First-principles data

Calculations on Ga2AlAs3 (Cmc21) (Cmc21 order with 56% unlike pairs) with HSE06 yield a calculated band gap E_g of 1.70 eV.
With r2SCAN, we obtain for Sn2Hg2P3Sb (C2, monoclinic) a calculated band gap E_g of 0.00 eV.